Cu4Cd2Si2Te3Se5 (space group Cm); PET-MAD-S 1.6 (machine-learned potential); isotropic aggregate VS: 1.773 km/s; elastic-constant Debye temperature TD: 203.2 K
Mo2WPt6Cu2Ni (space group No. 38); MACE-MPA-0 (machine-learned potential); isotropic aggregate VS: 2.368 km/s; elastic-constant Debye temperature TD: 322.1 K
TaMoRuCo2Rh3 (space group No. 6); MACE-MPA-0 (machine-learned potential); isotropic aggregate VS: 3.217 km/s; elastic-constant Debye temperature TD: 446.2 K
BiSbIn2O6 (space group No. 146); MACE-MPA-0 (machine-learned potential); isotropic aggregate VS: 1.854 km/s; elastic-constant Debye temperature TD: 248.2 K
Ag4Zn2SnSiO8 (space group No. 1); SevenNet-0 (machine-learned potential); isotropic aggregate VS: 1.708 km/s; elastic-constant Debye temperature TD: 235.9 K
VAu (space group No. 11); r2SCAN; isotropic aggregate VS: 1.110 km/s; elastic-constant Debye temperature TD: 151.1 K
Cd4ZnSTeSe3 (space group No. 5); PET-MAD-S 1.6 (machine-learned potential); isotropic aggregate VS: 1.789 km/s; elastic-constant Debye temperature TD: 197.1 K
Ni3PtAg5 (space group Imm2); EAM (force field); isotropic aggregate VS: 1.927 km/s; elastic-constant Debye temperature TD: 261.8 K
CdZn3STe3 (space group Amm2); BEEF-vdW; isotropic aggregate VS: 1.943 km/s; elastic-constant Debye temperature TD: 209.8 K
Ag3Zn6Ga2BO12 (space group No. 23); MACE-MPA-0 (machine-learned potential); isotropic aggregate VS: 2.443 km/s; elastic-constant Debye temperature TD: 354.5 K
CaMnOS (space group Cmc21); PBEsol (remark: not the ground state); isotropic aggregate VS: 3.025 km/s; elastic-constant Debye temperature TD: 386.4 K
Ta5NbW (space group No. 8); PET-OMAD-S (machine-learned potential); isotropic aggregate VS: 1.488 km/s; elastic-constant Debye temperature TD: 193.9 K